{"compound": "monoclinic Al₃InGaP₃As₂", "space_group": "Pm", "method": "PBEsol", "CBM effective mass [m_e]": 0.14}
{"compound": "tetragonal Na₈IrPtO₈ (sodium iridium platinum oxide)", "space_group": "P4/m", "method": "PBEsol", "remark": "doubtful: a missing or small moment may come from starting with too little spin, or none", "mean nearest-neighbour (NN) distance of iridium for a coordination number of 4 [angstrom]": 1.893, "mean nearest-neighbour (NN) distance of platinum for a coordination number of 4 [angstrom]": 1.962}
{"compound": "příbramite (CuSbSe2)", "space_group": "Pnma", "system": "(010) surface, 4.0 Å film", "observed": "CuSbSe2 (Pnma): electron affinity 3.84 eV (hydrazine solution-processed film, from valence band edge plus gap)", "method": "PBE", "conduction band minimum below the vacuum level [eV]": 4.4}
{"compound": "tetragonal In₂GaNAs₂", "space_group": "I4̄m2", "method": "revTPSS", "calculated VBM–CBM gap [eV]": 0.0}